| compound | symmetry | system | theory | result | lab value |
|---|---|---|---|---|---|
| cadmium nickel iron oxide (CdNiFe$_4$O$_8$) | R3m, no. 160 | - | r²SCAN+U | density 5.53 g/cm^3; energy relative to the most stable decomposition products 45 meV atom⁻¹ | Cd0.5Ni0.5Fe2O4 (alloy, spinel, Fd-3m): density 5.63 g/cm³ (ceramic, 298 K, X-ray density, X-ray diffraction) |
| zirconium tantalum nitride (ZrTa$_3$N$_6$) | P2$_1$/m, no. 11 | - | DFT-r2SCAN | density 11.63 g/cm^3; energy relative to the most stable decomposition products 47 meV atom⁻¹; cohesive energy per atom 7.19 eV per atom; Fermi-level density of states 0.13 per eV per atom | - |
| Sc-Cu-Ga-Al compound Sc$_{16}$Cu$_{32}$Ga$_{15}$Al | Im-3m, no. 229 | spin-unpolarized | DFT-r2SCAN | density 6.89 g/cm^3; cohesive energy per atom 4.08 eV per atom; Fermi-level density of states 0.385 per eV per atom | - |
| Gd2O2Te | I4/mmm | - | DFT-r2SCAN | density 7.95 g/cm^3; energy relative to the most stable decomposition products -146 meV atom⁻¹; cohesive energy per atom 6.39 eV per atom | - |
| RhPd2 | I4/mmm | - | DFT-r2SCAN | density 11.87 g/cm^3; energy relative to the most stable decomposition products 50 meV atom⁻¹; cohesive energy per atom 4.50 eV per atom; Fermi-level density of states 0.75 per eV per atom | - |
| lanthanum magnesium antimonide (La$_2$Mg$_2$Sb$_3$) | R-3m, no. 166 | - | r²SCAN+rVV10 | density 5.38 g/cm^3; energy relative to the most stable decomposition products -34 meV atom⁻¹; cohesive energy per atom 4.00 eV per atom; Fermi-level density of states 0.26 per eV per atom | - |
| Cu$_2$SiSe$_2$S | Cmc2$_1$, no. 36 | - | DFT-r2SCAN | density 4.90 g/cm^3; energy relative to the most stable decomposition products 32 meV atom⁻¹; cohesive energy per atom 3.81 eV per atom | - |
| Y$_2$(CN$_2$)$_3$ | C2/m, no. 12 | - | DFT-r2SCAN | density 3.53 g/cm^3; energy relative to the most stable decomposition products -217 meV atom⁻¹; cohesive energy per atom 6.37 eV per atom | - |